At the r2SCAN+U and HSE06 level, RhFeTeO6 (P4_2nm, no. 102) (remark: signs depend on the cell's orientation) shows a piezoelectric stress coefficient e15 of 0.34 C m⁻², a piezoelectric stress coefficient e31 of 0.34 C m⁻² and a piezoelectric stress coefficient e33 of -0.51 C m⁻².